Computed values

Formula, Symmetry, System, Theory, Remark, Result
Al₂MgO₄, Cmcm, "S_O (next to 2 Al and 2 Mg), 1 in 40", LDA, doubtful: it includes the strain energy of another functional's geometry, substitutional energy 6.5 eV
CuSrLiF₆, P312, "neutral Va_F, 27-atom cell", TM, -, theoretical occupied-unoccupied gap 0.257 eV
Ni₄Co (001) surface, I4/m, 3.5 Å film, LDA, -, DOS near EF (about ±0.2 eV) 1.693 states/eV per atom; spin polarization near the Fermi level -72.49 %; largest atomic spin magnetic moment 1.826 μB
SiSTe, P21/c, "sheet, 2 layers", vdW-DF-cx, -, VBM depth below vacuum 5.4 eV
ZrAg4, C2/m, -, LDA, -, mean atomic volume 17 Å^3/atom
Cu₃K₂RbAs₂, R3̄m, "Bi_As, 1 in 8", r²SCAN, -, lattice constant a 5.854 Å; c lattice constant 20.84 Å; avg. dopant–NN distance (3 neighbors) 2.577 Å; relative change in volume per atom 2.928 %
SrTe₃ (100) surface, P4̄2₁m, 11.6 Å film, GGA-PBEsol, -, CBM depth below vacuum 4.1 eV
Y₆P₃TeSe₂, P1̄, "Cl_P (site 2 of 2), 1 in 9", LDA, doubtful: it includes the strain energy of another functional's geometry, substitutional energy 0.4 eV